Calculated properties

HSE06 + spin-orbit coupling predicts that the In$_{0.625}$Al$_{0.375}$As$_{0.3125}$P$_{0.6875}$/AlGaAs (Al content 68.75%) heterojunction grown on GaAs(001) has a ΔE$_c$ (Al$_{0.6875}$Ga$_{0.3125}$As relative to In$_{0.625}$Al$_{0.375}$As$_{0.3125}$P$_{0.6875}$) of 0.079 eV, a ΔE$_v$ (In$_{0.625}$Al$_{0.375}$As$_{0.3125}$P$_{0.6875}$ relative to Al$_{0.6875}$Ga$_{0.3125}$As) of -0.023 eV, a computed energy gap of In$_{0.625}$Al$_{0.375}$As$_{0.3125}$P$_{0.6875}$ of 1.898 eV and a computed energy gap of Al$_{0.6875}$Ga$_{0.3125}$As of 1.954 eV.
r2SCAN+rVV10 with HSE06 band edges predicts that the tetragonal MnIr(112)/orthorhombic PtO$_2$(010) contact (remark: this method failed a lab check: a barrier's change between two metals on one substrate) has an n-type Schottky barrier height of 1.13 eV and a p-type Schottky barrier height of 0.99 eV.
r2SCAN gives Au on CdSe(0001) an interface energy of 0.60 J/m^2.
r2SCAN with HSE06 band edges predicts that Zr$_2$Si in contact with Si(001), with In segregation (remark: this method failed its lab check) has an n-type Schottky barrier height of 0.40 eV and a p-type Schottky barrier height of 0.72 eV.
r2SCAN+rVV10 gives a B2 TiTc(110)/rhombohedral MgPSe$_3$(0001) stack a minimum interfacial distance of 2.35 Å and an interfacial dipole of -0.60 eV.
r2SCAN+rVV10 gives Os(0001) on top of BaO-terminated BaTiO$_3$(001) (remark: this method failed a lab check: a work of adhesion's change between two substrates) an ideal work of separation of 0.69 J/m^2, an effective work of adhesion min(W$_{sep}$, 2γ_metal) of 0.69 J/m^2 and a Young–Dupré contact angle of 144 degrees.
r2SCAN with HSE06 band edges predicts that NbS in contact with Si(111) (remark: this method failed its lab check) has an n-type Schottky barrier height of 0.11 eV and a p-type Schottky barrier height of 1.01 eV.
r2SCAN with HSE06 band edges gives TiZn$_2$ in contact with 6H-SiC(0001) (remark: this method failed its lab check) an n-type Schottky barrier height of 0.65 eV and a p-type Schottky barrier height of 2.26 eV.
r2SCAN+rVV10 gives a fcc Au(100)/tetragonal GeO$_2$(100) stack (remark: this method failed a lab check: work of separation) an ideal work of separation of 0.55 J/m^2.
r2SCAN+rVV10 gives Na(110) on top of polar orthorhombic hafnia-structured HfO$_2$(210) an equilibrium interfacial distance d$_0$ of 1.73 Å.
r2SCAN with HSE06 band edges gives CoSi in contact with Si(111), with P segregation (remark: this method failed its lab check) an n-type Schottky barrier height of 0.20 eV and a p-type Schottky barrier height of 0.92 eV.
r2SCAN+rVV10 predicts that a cubic SrO(100)/tetragonal Ba$_2$ZrO$_4$(001) stack has an ideal work of separation of 0.58 J/m^2, a minimum interfacial distance of 2.59 Å and an interfacial dipole of 0.41 eV.